Computed values

1. am-InGaZnO$_{4}$ with a surface OH concentration of 6.9 per nm², surface Zn atom (bonded to 4 O; 2.6 Å below the adsorbate-free surface's top heavy atom) beside intact adsorbed (3-dimethylaminopropyl)dimethylindium, adsorption density 0.86 nm⁻²: HSE06 ΔSCF on r2SCAN+rVV10 geometries (remark: its lab check passed, but had no case like this; one small patch, and a learned potential made the glass; the surface is metastable, as it has a lower form; partly dissociated, with a bond stretched by over 18%; its calibration, in a metal, may not carry over; a bond of the surface opens) core-level Zn 2p3/2 binding energy (from the vacuum level of the adsorbate-free surface, calibrated to one measured line) 1025.91 eV
2. bare wurtzite ZnO(10-10) surface, surface Zn atom (bonded to 2 O, and to 2 F of the adsorbate; 0.2 Å above the adsorbate-free surface's top heavy atom) beside intact adsorbed MoF6, adsorption density 0.75 nm⁻²: PBEsol ΔSCF on r2SCAN+rVV10 geometries (remark: its lab check passed, but had no case like this; its calibration, in a metal, may not carry over; at best metastable, as a reacted form is lower; a bond of the surface opens) core-level Zn 2p3/2 binding energy (from the vacuum level of the adsorbate-free surface, calibrated to one measured line) 1026.89 eV